DFT results

Within rev-vdW-DF2, decomposition of adsorbed Pt(CH2)(CH3)(CO)2 to adsorbed Pt(CH3)(CO)2 and adsorbed CH2 on the Pt(111) surface (remark: the barrier may be far too high, as the path may not begin at the reactant's lowest pose) is found to have a length of the breaking Pt-C bond in the transition state of 2.37 Å, a ν‡ (magnitude of the imaginary frequency, fixed slab) of 250 1/cm, a transition-state net Bader charge of the adsorbate of -0.08 e and a ZPE correction to E_a,fwd of -0.04 eV.